Task: estimate the hybrid DFT (HSE06) result for LiAs(001) in #14 (slab thickness = 9.4 Å).
Answer: conduction band minimum below the vacuum level 2.79 eV

Task: estimate the MS0 result for a 2D sheet of BiSbSeTe2 in #166 (number of layers: 3) (remark: doubtful).
Answer: conduction band minimum below the vacuum level 4.55 eV

Task: estimate the HSEsol result for CdGePAs(010) in #9 (slab thickness = 16.5 Å).
Answer: conduction band minimum below the vacuum level 4.25 eV

Q: What does r²SCAN+rVV10 give for Ga3BN3P(11-20) in #156 (slab thickness = 6.4 Å)?
A: The conduction band minimum below the vacuum level is 3.90 eV.